First-principles data

## Au$_{14}$InPd (Amm2), neutral Au vacancy (site 1 of 7), 32-atom supercell
LDA results
DOS within ~0.4 eV of E$_F$: 0.282 states/eV per atom